DFT results

Mg$_{3}$Hf$_{4}$Zr$_{2}$ [P$\bar{1}$], P = 3 GPa
functional: r²SCAN
V/N: 22.1 Å³/atom

V$_{2}$Pd [P4/nmm], P = 2 GPa
functional: HSE06
V/N: 13.5 Å³/atom

BaCuO$_{4}$ [P$\bar{1}$]
functional: LDA
V/N: 13.4 Å³/atom

In$_{4}$Al$_{3}$Sb$_{6}$As [R3m]
functional: r²SCAN+D3(BJ)-ATM
V/N: 31.3 Å³/atom

InGa$_{2}$P$_{2}$As [I$\bar{4}$m2], P = 3 GPa
functional: vdW-DF3-opt2
V/N: 22.2 Å³/atom

ordered Sr$_{0.5}$Ca$_{0.5}$AgAuSi$_{2}$ [C222]
functional: r²SCAN
V/N: 19.4 Å³/atom

Hf4AlSnC2 [P-6m2]
functional: PET-OMAD-S (machine-learned potential)
V/N: 16.6 Å³/atom

Ca$_{2}$Pb$_{3}$O$_{8}$ [C2/m], P = 15 GPa
functional: PBEsol
V/N: 13.5 Å³/atom

KBaTi$_{2}$O$_{6}$ [Fm$\bar{3}$m]
functional: PBEsol
V/N: 12.3 Å³/atom

ordered Cd$_{0.25}$Hg$_{0.25}$Zn$_{0.5}$S [R3m]
functional: Stillinger-Weber (force field)
V/N: 22.2 Å³/atom

Lu2ScCo3C6 [C2]
functional: N12
V/N: 10.7 Å³/atom

ScNiAl$_{2}$ [Cmcm]
functional: N12
V/N: 15.6 Å³/atom